formula; case; method; remark; d(F–W) [Å]; vertical position with respect to the top non-H surface atom prior to adsorption [Å]
OH/H-terminated AlN(10-10) (one OH on each top-layer Al, one H on each top-layer N); "F atom (in F6W; bonded to W; one of 4 alike) of reacted WF6 (turned into F6OW (with O from the slab, on Al)), coverage 1.08 per nm²"; r2SCAN+rVV10; "the surface is metastable, as it has a lower form; other products may be lower"; 1.87; 2.1